Simulation summary

Compound, System, Theory, Remark, Doping-induced shift of the lowest level of the split conduction band edge [eV], Fraction of conduction-band-edge spectral weight in the lowest of the split levels [%], Doping-induced energy shift of the second level from the bottom of the split CB edge manifold [eV], Spectral weight of the second-lowest CBM-derived level [%]
S-doped cubic BN (F-43m) with 6.25% of the N sites substituted (5.3×10²¹ cm⁻³), "periodic array of neutral dopants, at the undoped r2SCAN lattice, no spin-orbit coupling", r²SCAN, not checked against measurements, -0.557, 32, -0.350, 66